Computed values

Q: What does HSE06-D3(BJ) on r²SCAN+rVV10 geometries give for a HfS2-supported HfSSe layer (Se-Hf-S upward) in AbC BaC registry (atomic planes listed from the bottom, A/B/C for anions, layers strained to share one in-plane unit cell) (remark: not checked against measurements)?
A: The electrostatic potential step (vacuum above minus below) is -19.7 mV.

Q: What does r²SCAN+rVV10 give for the band of the antisymmetric C-H stretch of CH3 bonded to Si (2 modes per cell) at the reacting site before the step Cl* + SiMe3* → SiMe3Cl (earlier: SiMe3Cl dissociates at its bond to Cl) on bare (0001)-oriented Ru (A_cell = 1.0 nm²) (remark: not checked against measurements)?
A: The infrared intensity (per cell, field normal to the surface) is 3.1 km/mol.

Q: What does HSE06 ΔSCF on r²SCAN+rVV10 geometries give for a surface Hf atom (bonded to 5 O, and to Cl of the adsorbate; 0.6 Å below the adsorbate-free surface's top heavy atom) beside intact adsorbed ZrCl4 on clean m-HfO2(001) (areal coverage of 0.95 per square nanometer) (remark: its lab check passed, but had no case like this; the surface is metastable, as it has a lower form; partly dissociated, with a bond stretched by over 18%; a bond of the surface opens; less sure for a transition metal in a compound)?
A: The core-level Hf 4f7/2 binding-energy shift (relative to the substrate's own line) is 0.23 eV.

Task: estimate the rev-vdW-DF2 result for the band of the antisymmetric N-C stretch of CH3 bonded to N (one mode per cell) at the reacting site after the step SiMe3(NMe2) → SiMe3* + NMe2* on bare Ge(100), with buckled dimers (p(2×2)) (1.3 nm² cell) (remark: the product may have lower forms).
Answer: harmonic wavenumber 1157 cm-1